Simulation summary

crystal & symmetry & theory & Ca NQCC (absolute value) [MHz] & highest zero-field quadrupole resonance frequency of the Ca nuclei [MHz] \\
\hline
BaCaNi₃Ge₂ & Pmma & DFT (r2SCAN) & 2.36 & 0.458 \\